| Compound | Space group | System | Functional | Remark | Result |
|---|---|---|---|---|---|
| BN | F-43m | Cu on B's site, net spin 1 μB at charge -1 and 0 μB at charge -2 | DFT-HSE06 | such barriers missed their lab check, and real ones can be far lower | classical capture barrier from the configuration-coordinate curves (electron capture at charge -1) 1.40 eV; Marcus capture barrier (electron capture at charge -1) 1.43 eV |
| the aqueous cleavage of the Al-O bond of Al(OH)2(H2O)-OSi(OH)3 (a cluster model of a silicate of Al) by H2PO4⁻ | - | 3 further explicit waters, etchant at 1 mol/L, an alternative to the lowest path found, a path on which the metal first binds the new group | r2SCAN-D4/SMD//B3LYP-D4 | this method missed its lab check; the metal has fewer neighbors than in many solids, so may react far more easily than its film; the metal may hold too few waters; ωB97M-V's barriers on metals are below measured ones; forms with a further bridge, which can be much lower, were left out | Gibbs energy barrier at 25 °C (largest rise from the reactants or any minimum reached first) 44.0 kJ/mol |
| first intermediate in the aqueous cleavage of the Si-H bond of Si(SiH3)(OH)2-H (a cluster model of silicon) by NH2O⁻ | - | 3 further explicit waters, etchant at 1 mol/L, associative path; at this point: adduct | B3LYP-D4/C-PCM | - | Si-H distance (bond to the leaving group) 1.498 Å |
| Nb segregated at the Σ3 (111)[1-10] symmetric tilt grain boundary in fcc Cu | - | A = 0.66 nm² per solute | RPBE | only its sign in r2SCAN was checked against measurements | Rice-Wang change in the work of separation per solute atom (negative if embrittling) (solute at its most stable site on either fracture surface) -0.02 eV |
| the reaction Si2H6* → SiH3SiH2* + H* on Ru/Si-terminated CsCl-type RuSi(110) precovered with 3.1 PF3 per nm² | - | 0.97 nm² cell | harmonic transition-state theory on r2SCAN+rVV10//rev-vdW-DF2 | the same calculation in rev-vdW-DF2 missed its lab check on clean surfaces' barriers; an adsorbate has partly split | log10 of the backward rate constant in s⁻¹ (300 °C, per site at unit coverages) 4.1 |
| Al3Ni | Pnma, orthorhombic | rearranged defect that replaces one Al with N | DFT-r2SCAN | not checked against measurements | formation energy relative to that of interstitial N next to a vacancy of Al, vacancy on the 8d Al site -0.67 eV |
| (101) surface of α-cristobalite SiO2 with 4.9 Q³ silanols/nm² | - | band of the rock of CH3 bonded to Si (mixed with the antisymmetric Si-C stretch of CH3 bonded to Si; the 2nd highest in wavenumber of 3 such; 2 modes per cell) at the reacting site before the step O-SiMe3* + Si2Cl6 → O-Si(SiCl3)Cl2* + SiMe3Cl (earlier: SiMe3(NMe2) binds at O-H and loses NMe2 as HNMe2; SiCl3 = trichlorosilyl), cell area 1.6 nm² | rev-vdW-DF2 | such values missed their lab check in r2SCAN+rVV10 | harmonic wavenumber (intensity-weighted mean) 748 cm-1 |
| amorphous In-Ga oxide (In:Ga = 1:1) | - | In atom (bonded to 6 O; 3.24 Å from the defect) at interstitial H (charge -1; as a hydroxyl; nearest metals Ga at 2.4 Å, In at 2.5 Å, In at 2.6 Å, Ga at 3.1 Å and In at 3.2 Å) | LAK on r2SCAN geometries | such values missed their lab check, which had only other elements; a learned potential made the glass; metals trap two of the electrons, and in HSE06 such forms are almost never as stable as charge +1; includes a lasting rearrangement of the glass | quadrupole coupling C_Q of ¹¹⁵In 296 MHz |
| the reaction hfac* → CF3C(O)CC(CF3)O* + H* on Al/Cu-terminated θ-CuAl2(101) | - | hfac: hexafluoroacetylacetonate | optB88-vdW//rev-vdW-DF2 | not checked against measurements; the surface itself rearranges | reaction energy (each species adsorbed separately) 0.38 eV |
| cubic Y2O3 | Ia-3 | F on O's site next to Zr on Y's site, charge -2, on the Y site with 6 O at 2.25 to 2.33 Å, atom: O with 1 Zr at 2.11 Å and 3 Y at 2.22 to 2.33 Å, 2.1 Å from the defect | DFT-r2SCAN | the ground state's spin is unsure | Bader charge of O (ground state) -1.44 e; change in the Bader charge of O (from the perfect crystal) 0.03 e |
| m-phase Hf0.5Zr0.5O2 (P21/c) containing aluminum at 6.25% and phosphorus at 6.25% of all cations | - | relaxed lattice parameters and positions (zero stress), one Hf14Zr14Al2P2O64 SQS, no configurational averaging | HSE06 on r2SCAN+rVV10 geometries | not checked against measurements; a more distorted form of the stress-free monoclinic phase is lower | calculated band gap (counting any defect levels) 5.40 eV |
| monoclinic HfO2 | - | tantalum-hydrogen pair (Ta_Hf–H_i), spin magnetic moments of 1 and 0 μB in charge states +1 and 0, respectively, metastable in charge state +1 | DD-r2SCAN | one charge is never the lowest (negative U); a lower electronic state was found; such values missed their lab check | vertical photoionization energy (electron release from charge 0) 5.45 eV |
| amorphous In-Ga-Zn oxide (In:Ga:Zn = 3:2:1) | - | Ga atom (neighbours O at 1.82, 1.83, 1.90 and 1.97 Å; nearest metal Ga at 2.82 Å; 1.86 Å from the defect) at an O vacancy (charge +2; the missing O was bonded to 1 In and 2 Ga; nearest metals Ga at 1.9 Å, Ga at 2.1 Å, In at 2.1 Å, In at 3.3 Å and Ga at 3.5 Å) | HSE06 on r2SCAN geometries | such values missed their lab check; a learned potential made the glass; includes a lasting rearrangement of the glass | quadrupole coupling C_Q of ⁷¹Ga 25.3 MHz; field-gradient asymmetry η 0.34 |
| anatase TiO2:In,W (2 In and 1 W at Ti sites, 16-formula-unit cell) | - | stress-free C2 structure, lowest-energy arrangement identified, parent anatase axes, a ≤ b | PBEsol on r2SCAN+rVV10 geometries | not checked against measurements | mean Born effective charge of W along a 6.32 e; mean Born effective charge of W along b 6.32 e; mean Born effective charge of W along c 7.31 e; mean Born effective charge of O along a -3.03 e; mean Born effective charge of O along b -3.03 e; mean Born effective charge of O along c -2.65 e |
| T-phase (P42/nmc) Hf0.5Zr0.5O2 (100) film with 8 layers of metal ions and vacuum on both sides | - | Miller indices referred to a 3.6 × 3.6 × 5.2 Å cell, alternating Hf and Zr planes, 3 O adsorbed as peroxide per 37 Å² cell on each surface | r2SCAN+rVV10 | not checked against measurements; it may have no barrier to the lower form; only metastable | change from the bulk in the spacing between cation layers 7 and 8 (counted from the face with the higher vacuum level) -2.9 % |
| the reaction SiH3Cl* → SiH2Cl* + H* on Si-terminated TaSi2(10-12) precovered with 3.9 N(CH3)2 per nm² | - | 1.53 nm² cell | harmonic transition-state theory on RPBE//rev-vdW-DF2 | the saddle has no imaginary mode on a rigid slab; the layer rearranges into a higher form than its reference, and a lower one may exist; any barrier to entering the layer is left out | log10 of the reaction probability per collision from the gas (300 °C, if the layer doesn't block it) -11.3 |
| gaseous GaMe2(nBu) | - | name: butyldimethylgallium | G0W0@ωB97X-D3(BJ)//ωB97X-D3(BJ) | not checked against measurements | binding energy of occupied level 2 (counted from the highest, with levels of like energy grouped) 9.6 eV; binding energy of occupied level 3 (counted from the highest, with levels of like energy grouped) 11.7 eV; binding energy of occupied level 4 (counted from the highest, with levels of like energy grouped) 12.2 eV; binding energy of occupied level 5 (counted from the highest, with levels of like energy grouped) 13.0 eV; binding energy of occupied level 6 (counted from the highest, with levels of like energy grouped) 13.4 eV; binding energy of occupied level 7 (counted from the highest, with levels of like energy grouped) 13.7 eV |
| first intermediate in the aqueous cleavage of the Si-O bond of Si(CH3)(OH)2-OSiH3 (a cluster model of a low-k organosilicate) by H2O2 (keeping its O-O bond) | - | 3 further explicit waters, etchant at 1 mol/L, associative path; at this point: adduct | B3LYP-D4/C-PCM | - | Si-O distance (bond to the leaving group) 1.752 Å |
| [Cu(C6H5N3)2(H2O)4]²⁺ complex in water | - | octahedral, doublet, ligand bound by 2 ring N, protonated at ring N ×2; ligand, in any protonation state: benzotriazole | B3LYP-D4/C-PCM with no outer waters | - | highest harmonic wavenumber 3849 cm-1 |
| rutile SnO2 | P42/mnm | Ca on Sn's site, net spin 1 μB at charge -1 and 0 μB at charge -2 | DD-r2SCAN | such values missed their lab check | emission width at 0 K (electron capture at charge -1) 0.54 eV |
| hydroxyl-terminated hexagonal La2O3(0001) with a surface OH density of 10.0 nm⁻² | - | band of the O-H stretch of weakly hydrogen-bonded OH bonded to three La (the lower in wavenumber of 2 such; one mode per cell) at the reacting site after the step O-HfCl3* + H2O → O-HfCl2(OH)* + HCl (earlier: HfCl4 binds at O-H and loses Cl as HCl), cell area 1.2 nm² | r2SCAN+rVV10 | such values missed their lab check in r2SCAN+rVV10; one of several forms of this termination; the product may have lower forms; rough for a hydrogen-bonded group | anharmonic wavenumber (Morse estimate) 3453 cm-1 |
| decomposition of SiH3Cl* to SiH2Cl* + H* over Ni/Si-terminated NiSi(111) in the presence of preadsorbed atomic chlorine (6.9 atoms/nm²) | - | surface cell area 1.16 nm² | harmonic transition-state theory on optB88-vdW//rev-vdW-DF2 | the same calculation in rev-vdW-DF2 missed its lab check on clean surfaces' barriers | log10 of the forward rate constant in s⁻¹ (200 °C) 3.9; log10 of the forward rate constant in s⁻¹ (300 °C) 5.2; log10 of the forward rate constant in s⁻¹ (400 °C) 6.1 |
| gas-phase oxidative addition IrCp + CH4 → IrH(CH3)Cp | - | - | PBE0-D3(BJ) on a saddle from the learned potential OrbMol-v2 | not checked against measurements; DFT didn't confirm this saddle; strong spin-orbit coupling is left out | transition-state electronic energy relative to the separated reactants (singlet path, step 1 of 2) 40.4 kJ/mol; transition-state electronic energy relative to the separated reactants (triplet path, step 1 of 2) 1.2 kJ/mol |
| In-Zn-O in the amorphous phase (In:Zn at. ratio 2:1) | - | Zn atom (bonded to 4 O; 3.76 Å from the defect) at an O vacancy with one H 2.5 Å away (charge -1; as H on metal; the missing O was bonded to 4 In; the metals nearest to the vacant site are In at 1.6 Å, In at 1.9 Å, In at 2.4 Å, In at 2.6 Å and Zn at 3.6 Å) | HSE06 on r2SCAN geometries | such values missed their lab check; a learned potential made the glass; it may ionize in a larger cell; metals trap two of the electrons, and in HSE06 such forms are almost never as stable as charge +1 | quadrupole coupling C_Q of ⁶⁷Zn 24.8 MHz |
| V_O defect in the interface region of Al2SiO5 on GaN(0001) | - | d = 3.3 Å into a-Al2SiO5 from interface 1 (GaN Ga face (0001) / Al2SiO5), site bonded to 2×Al + 1×Si | DFT-HSE06 | one site in one model | net spin moment (charge state 0) 0.00 μB; shortest distance across the vacancy, Si-Al (charge state 0) 2.53 Å |
| Si-Si bond cleavage in SiH(SiH3)2-SiH3 (a cluster model of silicon) by OH⁻ in aqueous solution | - | no explicit water beyond the model, etchant concentration 1 mol·L⁻¹, associative mechanism | ωB97M-V/C-PCM//B3LYP-D4 | this method missed its lab check; with so few waters the separated reactants lie too high, so the etchant seems too reactive | Gibbs energy of the product complex relative to the separated reactants (25 °C) -99.5 kJ/mol |
| aqueous-phase reaction Si(OH)3-Si(SiH3)2GeH3 + H2O (Si–Si cleavage, SiGe cluster model) | - | microsolvated by 3 additional waters, in pure water, associative channel | PBE0-D3(BJ)/SMD//B3LYP-D4 | this method missed its lab check; the change with temperature is unreliable | log10 of the Eyring rate per bond in s⁻¹ (80 °C, in pure water) 1.1; log10 of the Eyring rate per bond in s⁻¹ (160 °C, in pure water) 1.9 |
| PtAl2 | Fm-3m, cubic | CaF2-type, under pure shear stress on (111) along [-1-12] | DFT-PBEsol | - | true shear stress (at 1.4% shear strain) 0.51 GPa; true shear stress (at 3.5% shear strain) 1.22 GPa; true shear stress (at 7% shear strain) 2.04 GPa; true shear stress (at 8.8% shear strain) 2.27 GPa |
| O on N's site with added H near the interface of Al2O3 on Al0.25Ga0.75N(0001) | - | 3.6 Å inside Al0.25Ga0.75N from interface 1, Al2O3/Al0.25Ga0.75N on the (0001) Ga face | HISS | one site in one model; a metastable level in HSE06; the passivant doesn't stay bonded at the defect; the same calculation in HSE06 missed its lab check | transition level above valence band of Al0.25Ga0.75N (+2/+1) 3.98 eV; transition level above valence band of Al0.25Ga0.75N (+1/0) 1.47 eV |
| *MoF6 + *Si → *MoF5 + *SiF on Mo(111) | - | - | rev-vdW-DF2 | this method puts whole depositions too far uphill | reaction energy (each species adsorbed separately) -1.88 eV |
| gaseous YCl3(thf)⁺ | - | doublet, cation of: trichloro(tetrahydrofuran)yttrium | ωB97X-D3(BJ) | - | shortest Y-Cl distance (center to ligand) 2.395 Å; longest Y-Cl distance (center to ligand) 2.546 Å; Y-O distance 2.211 Å; smallest Cl-Y-Cl angle 62 degrees; largest Cl-Y-Cl angle 130 degrees; smallest Cl-Y-O angle 109 degrees |
| reaction in water in which H2O2, acting with HCl, oxidizes the Si–Ge bond of SiH(GeH3)2-GeH3 (a molecular model of SiGe) | - | 1 mol dm⁻³ preassociated etchant, 3 further water molecules treated explicitly, oxidation in one elementary step | r2SCAN-D4/SMD//B3LYP-D4 | this method missed its lab check; the change with temperature is unreliable; another saddle is lower in this method; ωB97M-V's barriers for Ge and SiGe are far above those from measured etch rates | log10 of the Eyring rate per bond in s⁻¹ (80 °C, 1 mol/L of preassociated etchant) -4.7 |